Calculated properties

monoclinic HfO2 (P21/c), In on Hf's site next to S on O's site, charge +1, on the O site with 3 Hf at 2.04 to 2.14 Å, atom: O with 1 S at 1.71 Å, 2 Hf at 2.13 to 2.19 Å and 1 In at 2.47 Å, 1.7 Å from the defect by r2SCAN meta-GGA -> ground-state partial charge on oxygen from Bader analysis -1.17 e, O Bader charge variation ΔQ with respect to the perfect lattice 0.12 e
hexagonal lanthanum sesquioxide, fluorine–zirconium defect pair (F<sub>O</sub>–Zr<sub>La</sub>), charge +2, on the O site with 6 La at 2.73 Å, atom: O with 1 Zr at 2.17 Å, 4 La at 2.70 to 2.88 Å and 2 O at 2.76 to 2.80 Å, 2.2 Å from the defect by r2SCAN meta-GGA -> ground-state partial charge on oxygen from Bader analysis -1.42 e, O Bader charge variation ΔQ with respect to the perfect lattice 0.02 e
SiO<sub>2</sub>(101) (α-cristobalite, single SiOH: 4.9 nm⁻²), O atom (in C4H10GaO3; bonded to C and O) of the adsorbed product of the step O-GaEt2* + O3 → O-GaEt(CH2CH2-OOOH)* (earlier: GaEt3 binds at O-H and loses Et as C2H6), coverage 0.61 × 10¹⁴ cm⁻² by r²SCAN on r²SCAN+rVV10 geometries (remark: the product may have lower forms; less sure, as electrons probably drifted into a level that the hole pulls down) -> Bader charge on O in the core-hole state, including the charge of the hole -0.31 e, extra electrons in the adsorbate's Bader volumes with the core hole relative to the ground state (overestimate of charge transfer) 0.08
monoclinic ZrO2 (P21/c), Rh on Zr's site, charge -3, atom: O with 2 Zr at 2.02 to 2.14 Å and 1 Rh at 2.09 Å, 2.1 Å from the defect by r2SCAN meta-GGA -> ground-state partial charge on oxygen from Bader analysis -1.23 e, O Bader charge variation ΔQ with respect to the perfect lattice 0.07 e